Formula; Case; Method; Remark; Molecular adsorption energy (negative if bound) [eV]
methylated a-SiO₂ (SiOCH model) with 2.8 Si-CH₃ and 1.4 OH per nm²; "tris(acetylacetonato)ruthenium adsorbed on a full inhibitor layer of acetic acid (bound by AcOH + OH* → C2H3O2* + H2O; 0.7 per nm²), simulation cell cross-section 1.45 nm²"; optB88-vdW//r²SCAN+rVV10; "not checked against measurements; crowded by its periodic images; one patch of a glass that a learned potential made; the slab may have a lower form"; -1.43